r2SCAN+SOC run on cesium yttrium cadmium telluride CsYCdTe₃ [Cmcm, no. 63] finished: valence-band spin-splitting energy = 0.00 meV, coefficient α of the SOC-induced valence-band spin splitting = 0.00 eV Å, conduction-band spin splitting = 0.00 meV, coefficient α of the linear-in-k spin splitting in the conduction band = 0.00 eV Å
r2SCAN+SOC run on lithium scandium niobium nitride LiSc₂NbN₄ [Fmm2, no. 42] finished: valence-band spin-splitting energy = 0.00 meV, conduction-band spin splitting = 0.00 meV
r2SCAN+SOC run on C₁₅H₁₅F₃N₄O₂ [P1̄, no. 2] finished: valence-band spin-splitting energy = 0.00 meV, coefficient α of the SOC-induced valence-band spin splitting = 0.00 eV Å, conduction-band spin splitting = 0.00 meV, coefficient α of the linear-in-k spin splitting in the conduction band = 0.00 eV Å
r2SCAN+SOC run on thallium copper scandium sulfide TlCuSc₂S₄ [Cmcm, no. 63] finished: valence-band spin-splitting energy = 0.00 meV, coefficient α of the SOC-induced valence-band spin splitting = 0.00 eV Å, conduction-band spin splitting = 0.00 meV, coefficient α of the linear-in-k spin splitting in the conduction band = 0.00 eV Å
r2SCAN+SOC run on TlLaIn2Cl6 [R3] finished: valence-band spin-splitting energy = 0.00 meV, conduction-band spin splitting = 160 meV
r2SCAN+SOC run on Al(HPO4)(H2PO4)·H2O [P21/c] finished: valence-band spin-splitting energy = 0.00 meV, coefficient α of the SOC-induced valence-band spin splitting = 0.00 eV Å, conduction-band spin splitting = 0.00 meV, coefficient α of the linear-in-k spin splitting in the conduction band = 0.00 eV Å
r2SCAN+SOC run on Li2SnSiS4 [Cm] finished: valence-band spin-splitting energy = 4 meV, coefficient α of the SOC-induced valence-band spin splitting = 0.17 eV Å, conduction-band spin splitting = 270 meV
r2SCAN+SOC run on sodium cadmium vanadium oxide NaCdVO₄ [Cmcm, no. 63] finished: valence-band spin-splitting energy = 0.00 meV, coefficient α of the SOC-induced valence-band spin splitting = 0.00 eV Å, conduction-band spin splitting = 0.00 meV, coefficient α of the linear-in-k spin splitting in the conduction band = 0.00 eV Å
r2SCAN+SOC run on SiO₂ (silica) [C2/c, no. 15] finished: valence-band spin-splitting energy = 0.00 meV, coefficient α of the SOC-induced valence-band spin splitting = 0.00 eV Å, conduction-band spin splitting = 0.00 meV, coefficient α of the linear-in-k spin splitting in the conduction band = 0.00 eV Å
r2SCAN+SOC run on cesium silver rhodium bromide Cs₂AgRhBr₆ [Fm3̄m, no. 225] finished: valence-band spin-splitting energy = 0.00 meV, coefficient α of the SOC-induced valence-band spin splitting = 0.00 eV Å, conduction-band spin splitting = 0.00 meV, coefficient α of the linear-in-k spin splitting in the conduction band = 0.00 eV Å
r2SCAN+SOC run on Tl2Cu2HfS4 [C2/m] finished: valence-band spin-splitting energy = 0.00 meV, coefficient α of the SOC-induced valence-band spin splitting = 0.00 eV Å, conduction-band spin splitting = 0.00 meV, coefficient α of the linear-in-k spin splitting in the conduction band = 0.00 eV Å
r2SCAN+SOC run on CsRbPb2Sb2 [P3m1] finished: valence-band spin-splitting energy = 230 meV, conduction-band spin splitting = 360 meV